Simulation summary

Within r²SCAN+rVV10//rev-vdW-DF2, the dissociation of adsorbed SiHOH into adsorbed SiOH and H on Mo(111) (remark: the same calculation in rev-vdW-DF2 missed its lab check) is found to have an activation energy (E_a) relative to the adsorbed reactant state of 0.11 eV.